Calculated properties

1. BaAg₂Se₂ in P3̄m1: r2SCAN+rVV10 CBM effective mass 0.16 mₑ
2. LiSnO(AsO₄) in C2/c: r²SCAN CBM effective mass 0.38 mₑ